DFT results

| crystal | symmetry | method | result |
|---|---|---|---|
| Cr₂AmP₄O₁₄ | P1̄ | r²SCAN+U | max. atomic-sphere spin moment ms 6.44 μ_B |
| Co2Ti3Nb(PO4)6 | R3 | r²SCAN+U | max. atomic-sphere spin moment ms 2.58 μ_B |
| GdRuO4 | C2/c | r2SCAN | max. atomic-sphere spin moment ms 6.85 μ_B |
| CuKPO₄ | P2₁ | r²SCAN+U | max. atomic-sphere spin moment ms 0.73 μ_B; energy of the lowest competing magnetic order relative to the lowest altermagnetic order -1.0 meV per magnetic atom |
| MnK₃S₃ | P2₁/c | r²SCAN+rVV10 | max. atomic-sphere spin moment ms 3.35 μ_B; energy of the lowest competing magnetic order relative to the lowest altermagnetic order -38 meV per magnetic atom |
| Ca3Ni2Pt7 | R-3m | r2SCAN | max. atomic-sphere spin moment ms 0.59 μ_B |
| HfGeMoO₆ | P4₂nm | r²SCAN+U | max. atomic-sphere spin moment ms 1.12 μ_B; energy of the lowest competing magnetic order relative to the lowest altermagnetic order -9.0 meV per magnetic atom |
| Ca5Co2Sc2O12 | C2 | r²SCAN+U | max. atomic-sphere spin moment ms 1.02 μ_B; energy of the lowest competing magnetic order relative to the lowest altermagnetic order -0.2 meV per magnetic atom |
| K4Cu3Cl10 | I4/mmm | r²SCAN+U | max. atomic-sphere spin moment ms 0.47 μ_B |
| Al₂ZrSc₄ | R3̄m | r2SCAN | max. atomic-sphere spin moment ms 0.23 μ_B |
| C₄H₉FeN₂O₂S | C2/m | r²SCAN+rVV10 | max. atomic-sphere spin moment ms 0.70 μ_B |
| BiAg₃F₇ | Cm | r2SCAN | max. atomic-sphere spin moment ms 0.30 μ_B |
| Sr3CoNb2O9 | C2/m | r²SCAN+U | max. atomic-sphere spin moment ms 2.61 μ_B |
| Ru₂MgO₆ | P3̄1m | r2SCAN | max. atomic-sphere spin moment ms 1.46 μ_B |
| FeP₂TeO₈ | P1̄ | r²SCAN+U | max. atomic-sphere spin moment ms 3.33 μ_B |
| Cr₂Nb₂C₃ | C2/m | r2SCAN | max. atomic-sphere spin moment ms 1.20 μ_B |
| Fe₇Y₃B₂ | R3̄m | r2SCAN | max. atomic-sphere spin moment ms 2.64 μ_B |
| OsSrK₂O₅ | Immm | r2SCAN | max. atomic-sphere spin moment ms 0.73 μ_B |
| PuFeSrN₃ | P2₁/m | r2SCAN | max. atomic-sphere spin moment ms 3.46 μ_B |
| GaCoY₃ | C2/m | r2SCAN | max. atomic-sphere spin moment ms 1.14 μ_B |
| Pd₂NiY₈ | C2/m | r2SCAN | max. atomic-sphere spin moment ms 0.54 μ_B |
| MgGe₄V₂O₁₂ | P1 | r²SCAN+U | max. atomic-sphere spin moment ms 1.51 μ_B |
| Cr₃TlO₈ | C2/m | r²SCAN+U | max. atomic-sphere spin moment ms 2.30 μ_B |
| Rh₃Ca₂O₈ | C2/m | r2SCAN | max. atomic-sphere spin moment ms 0.46 μ_B |